First-principles data

r²SCAN predicts that a Ga atom (bonded to 4 O; 3.75 Å from the defect) at an O vacancy (charge 0; the missing O was bonded to 3 Ga; nearest metals Ga at 1.5 Å, Ga at 1.6 Å, Ga at 2.1 Å, Ga at 3.3 Å and Ga at 3.4 Å) in amorphous In-Ga oxide (In:Ga = 1:5) (remark: such values missed their lab check; a learned potential made the glass; the sign means little, as η is near 1) has a ⁷¹Ga quadrupole coupling C_Q (eQV_zz/h) of -23.8 MHz and an asymmetry parameter of the nuclear quadrupole interaction of 1.